Calculated properties

Q: What does DFT (PBEsol) give for Rb₂PbZnF₆ in Fm-3m?
A: The lowest optical phonon frequency at Γ (imaginary shown as negative) is -57.54 cm-1, the mean electronic dielectric constant ε∞ is 2.705, the directionally averaged long-wavelength refractive index is 1.645 and the double refraction (ne − no) is 0.000.

Q: What does r2SCAN meta-GGA give for TiTaPd₂Si₂ in Amm2 (lattice parameters set to TiTaNi₂Si₂ values)?
A: The lowest optical phonon frequency at Γ (imaginary shown as negative) is 114.3 cm-1.